Calculated properties

* Au$_{2}$LaMgZn$_{2}$(11$\bar{2}$0) surface [P$\bar{3}$m1, no. 164], 8.9-Å-thick slab: vdW-DF3-opt1 (remark: doubtful: it includes the strain energy of another functional's geometry) γ$_{surf}$ 1.14 J m⁻²